According to r2SCAN, GaSe–25% GaS solid solution with 10^17.5 cm⁻³ Be doping, grown at 900 °C (anion share 1) (remark: in holes, at the solubility limit) has a doping limit in cm⁻³ (log10) of 16.52.